DFT results

| crystal | symmetry | case | method | E_surf [J m-2] |
|---|---|---|---|---|
| Pb₃Sn₂S₃Se₂ (100) | I4mm | t_film = 8.4 Å | PET-MAD-S 1.6 (machine-learned potential) | 0.2 |
| BaSbAs | P21/m | (010) surface, 10.7 Å film | PET-MAD-S 1.6 (machine-learned potential) | 0.5 |